Computed values

| compound | space group | theory | result |
|---|---|---|---|
| beta-RbSmMo2O8 | - | DFT (r2SCAN) | Rb 4p orbital occupancy per atom 6.0; occupied Rb 4p band center relative to the valence band maximum -8.05 eV; Sm 5d orbital occupancy per atom 1.1; occupied Sm 5d band center relative to the valence band maximum -2.80 eV; Mo 4d orbital occupancy per atom 3.4; occupied Mo 4d band center relative to the valence band maximum -3.65 eV |
| Ti5Rh4Ga | P4/mmm | DFT (r2SCAN) | Ga 4p orbital occupancy per atom 2.5; occupied Ga 4p band centre relative to EF -3.38 eV |